Ge (space group Fd-3m), ordered alloy with As substituting for 1 of 16 Ge atoms, Ge15As (F-43m), uncharged cell, stretched in the [111] direction with all other strains free to relax by RPBE → true stress in tension at 15% strain 9.18 GPa, true stress in tension at 17.5% strain 9.45 GPa, true stress in tension at 18.8% strain 9.35 GPa, true stress in tension at 20% strain 8.46 GPa
trigonal ZrS2 (space group P-3m1), 1T polytype, uniaxial tension along [0001], all other stress components relaxed by r²SCAN+rVV10 → true stress in tension at 1% strain 0.33 GPa, true stress in tension at 2.5% strain 0.73 GPa, true stress in tension at 5% strain 1.16 GPa, true stress in tension at 7.5% strain 1.41 GPa, true stress in tension at 8.8% strain 1.46 GPa, true stress in tension at 10% strain 1.48 GPa
cubic SiC (space group F-43m), tensile axis [100], superimposed isotropic tension held at 2 GPa, remaining stresses relaxed, with the hydrostatically expanded crystal as the stress and strain reference by RPBE → true stress in tension at 15% strain 50.0 GPa, true stress in tension at 17.5% strain 57.5 GPa, true stress in tension at 20% strain 64.2 GPa, true stress in tension at 22.5% strain 70.1 GPa, true stress in tension at 25% strain 75.0 GPa, true stress in tension at 27.5% strain 78.8 GPa
cubic TaC (space group Fm-3m), under uniaxial tension along [110], all other stress components relaxed by r2SCAN meta-GGA → true stress in tension at 1% strain 5.24 GPa, true stress in tension at 2.5% strain 12.7 GPa, true stress in tension at 5% strain 23.2 GPa, true stress in tension at 7.5% strain 32.3 GPa
cubic CoAl (space group Pm-3m), under uniaxial strain perpendicular to (100), in-plane lattice parameters fixed by GGA-PBEsol (remark: past the first instability in r2SCAN) → true stress in tension at 48% strain 39.3 GPa, true stress in tension at 51% strain 39.8 GPa, true stress in tension at 54% strain 40.0 GPa, true stress in tension at 57% strain 40.1 GPa, true stress in tension at 60% strain 39.9 GPa, true stress in tension at 63% strain 39.6 GPa
GaP (space group P63mc), wurtzite structure, in tension along [0001], other stresses relaxed by r2SCAN meta-GGA → true stress in tension at 1% strain 1.81 GPa, true stress in tension at 2.5% strain 4.47 GPa, true stress in tension at 5% strain 8.42 GPa, true stress in tension at 7.5% strain 11.8 GPa, true stress in tension at 10% strain 14.4 GPa, true stress in tension at 12.5% strain 15.9 GPa
cubic ZrN (space group Fm-3m), under uniaxial tension along [111], all other stress components relaxed by GGA-PBEsol → true stress in tension at 1% strain 3.23 GPa, true stress in tension at 2.5% strain 8.09 GPa, true stress in tension at 5% strain 16.1 GPa, true stress in tension at 7.5% strain 24.1 GPa, true stress in tension at 10% strain 32.1 GPa, true stress in tension at 12.5% strain 39.8 GPa
hexagonal WSe2 (space group P6_3/mmc), 2H phase, stretched in the [10-10] direction, transverse and shear stresses relaxed by rev-vdW-DF2 → true stress in tension at 1% strain 1.75 GPa, true stress in tension at 2.5% strain 4.18 GPa, true stress in tension at 5% strain 7.75 GPa, true stress in tension at 7.5% strain 10.8 GPa, true stress in tension at 10% strain 13.4 GPa, true stress in tension at 12.5% strain 15.7 GPa